Simulation summary

PdAgZn2 (space group No. 123), (110) surface plane, 8.0 Å thick
functional: PET-MAD-S 1.6 (machine-learned potential)
surface formation energy: 1.13 J/m2

Hf2MnIr (space group P4/mmm), (110) surface, 11.2 Å film
functional: BEEF-vdW
remark: doubtful: it includes the strain energy of another functional's geometry
surface formation energy: 2.23 J/m2

Hf2ZrCoCu2Al3 (space group No. 38), (110) surface plane, 7.5 Å thick
functional: DFT-r2SCAN
surface formation energy: 2.42 J/m2

Li2BaCaP2 (space group No. 164), (11-20) surface plane, 4.4 Å thick
functional: r2SCAN+SOC
remark: doubtful: it includes the strain energy of another functional's geometry
surface formation energy: 0.73 J/m2

Y2PdGe (space group No. 11), (100) surface plane, 10.8 Å thick
functional: optB88-vdW
remark: doubtful: it includes the strain energy of another functional's geometry
surface formation energy: 1.08 J/m2

YAuIn (space group No. 189), (10-10) surface plane, 13.2 Å thick
functional: DFT (LDA)
remark: doubtful: it includes the strain energy of another functional's geometry
surface formation energy: 1.66 J/m2

Zr3IrGa5 (space group P-62m), (10-10) surface, 23.0 Å film
functional: DFT-PBEsol
surface formation energy: 1.65 J/m2

BaPtAuBiSb (space group No. 11), (100) surface plane, 9.8 Å thick
functional: DFT-r2SCAN
surface formation energy: 0.57 J/m2

Ca2AgN (space group No. 63), (001) surface plane, 9.8 Å thick
functional: PET-OMAD-S (machine-learned potential)
surface formation energy: 0.58 J/m2

Ba3SiO (space group No. 62), (001) surface plane, 3.7 Å thick
functional: DFT-r2SCAN
surface formation energy: 0.54 J/m2

Bi3AsS3 (space group No. 11), (010) surface plane, 10.3 Å thick
functional: DFT-HSE06
surface formation energy: 0.45 J/m2

CaRuCuSi2 (space group No. 119), (100) surface plane, 9.9 Å thick
functional: DFT-r2SCAN
surface formation energy: 1.54 J/m2

NaLiZnO2 (space group No. 12), (100) surface plane, 15.8 Å thick
functional: HISS
remark: doubtful: it includes the strain energy of another functional's geometry
surface formation energy: 0.51 J/m2

ZrTa5C6 (space group No. 65), (010) surface plane, 20.1 Å thick
functional: DFT-PBEsol
surface formation energy: 1.84 J/m2

Ti3MoNi2 (space group No. 123), (110) surface plane, 8.7 Å thick
functional: SG4
remark: doubtful: it includes the strain energy of another functional's geometry
surface formation energy: 2.27 J/m2

Pb2Cd2S3Te (space group No. 8), (010) surface plane, 10.2 Å thick
functional: r2SCAN+SOC
remark: doubtful: it includes the strain energy of another functional's geometry
surface formation energy: 0.31 J/m2

PtNiCu3 (space group Imm2), (110) surface, 8.4 Å film
functional: OFR2
remark: doubtful: it includes the strain energy of another functional's geometry
surface formation energy: 1.63 J/m2

LuH2O2Cl (space group No. 11), (010) surface plane, 5.2 Å thick
functional: PET-MAD-S 1.6 (machine-learned potential)
surface formation energy: 0.65 J/m2

Ba2ScO4 (space group I4/mmm), (001) surface, 19.8 Å film
functional: r2SCAN+rVV10
surface formation energy: 0.67 J/m2

MgTiZn2 (space group Fm-3m), (110) surface, 4.5 Å film
functional: r2SCAN+D3(BJ)
surface formation energy: 1.44 J/m2

WMo3Ru4 (space group No. 187), (11-20) surface plane, 6.9 Å thick
functional: AM05
remark: doubtful: it includes the strain energy of another functional's geometry
surface formation energy: 3.22 J/m2

VWGe4 (space group P4/mmm), (110) surface, 6.9 Å film
functional: DFT-PBEsol
surface formation energy: 1.90 J/m2

CaCo2BP (space group No. 107), (100) surface plane, 5.4 Å thick
functional: DFT-r2SCAN
remark: doubtful: it includes the strain energy of another functional's geometry
surface formation energy: 1.98 J/m2

PtAg2 (space group No. 164), (10-11) surface plane, 9.2 Å thick
functional: PET-MAD-S 1.6 (machine-learned potential)
surface formation energy: 1.43 J/m2